Ba2RuFeO6 (Fm-3m), -1.5% uniaxial strain along [111] by DFT (PBEsol) → density of states within about 0.2 eV of the Fermi level 0.696 states/eV per atom, spin polarisation near the Fermi level 58.86 %, largest spin moment on one atom 3.564 μB, energy relative to the unstrained cell -1.990 meV/atom, uniaxial stress, positive in tension -3.642 GPa